Calculated properties

Task: estimate the DFT-r2SCAN result for LiRh2Ge in Fm-3m.
Answer: intrinsic resistivity at 300 K 3.5 μΩ cm

Task: estimate the DFT-HSE06 result for SrIF in No. 62.
Answer: calculated bandgap 5.18 eV

Q: What does strained cells' levels (r²SCAN, without spin-orbit coupling) give for Cu2ZnSiS4 in No. 31 (temperature: 300, bands: hse06, carriers: holes, doping: 19)?
A: The deformation potential E_def of the valence band is 1.3 eV.

Q: What does r²SCAN+rVV10 give for antifluorite K2Se in Fm-3m?
A: The calculated density is 2.35 g cm⁻³, the energy above the convex hull of competing phases is -174 meV per atom and the atomization energy per atom is 2.81 eV/atom.
Experimentally, it has a density of 2.29 g/cm³ (cubic, 298 K) and a cohesive energy of 175 kcal/mol (298 K).

Q: What does r²SCAN+rVV10 give for YGa2 in No. 191?
A: The calculated bandgap is 0.00 eV.
Experimentally, it has a band gap of 0 eV (C32, a metal, no gap).

Task: estimate the r²SCAN+rVV10 result for PrNdSb2 in No. 166.
Answer: calculated density 6.69 g cm⁻³, energy above the convex hull of competing phases 0 meV per atom and density of states at the Fermi level 0.12 per eV per atom

Q: What does DFT-r2SCAN give for BaS3 in No. 113 (temperature: 300)?
A: The lattice thermal conductivity along the most conductive direction at 300 K (BTE, r2SCAN) is 1.84 W m-1 K-1, the isotropic average of the lattice thermal conductivity tensor at 300 K without isotopic disorder (phonon Boltzmann equation, r2SCAN meta-GGA) is 1.79 W m-1 K-1, the proportion of heat-carrying phonon scattering due to four-phonon interactions in an r2SCAN BTE calculation at 300 K is 8 % and the cutoff MFP giving half of the total lattice thermal conductivity at 300 K by the BTE with the r2SCAN meta-GGA is 31.0 nm.

Task: estimate the DFT-r2SCAN result for Ti4InAlC2 in No. 187.
Answer: E_f -0.78 eV/atom